Calculated properties

crystal	symmetry	functional	result
HfCoIr	#74	DFT (r2SCAN)	single-crystal elastic constant C11 378 GPa; single-crystal elastic constant C12 121 GPa; single-crystal elastic constant C13 186 GPa; single-crystal elastic constant C22 388 GPa; single-crystal elastic constant C23 140 GPa; single-crystal elastic constant C33 342 GPa
RuAl$_{3}$	#63	DFT (r2SCAN)	Ru 4d electron count per atom (filled states) 7.7; normalized first moment of the occupied Ru 4d projected density of states about E$_{F}$ -2.63 eV; Al 3p electron count per atom (filled states) 2.0; normalized first moment of the occupied Al 3p projected density of states about E$_{F}$ -3.98 eV
monoclinic Ca2RhHfO6	P21/c	hybrid DFT (HSE06)	calculated electronic band gap 1.36 eV
NaAs	#19	DFT (r2SCAN)	energy offset between the first and second valence bands 0.42 eV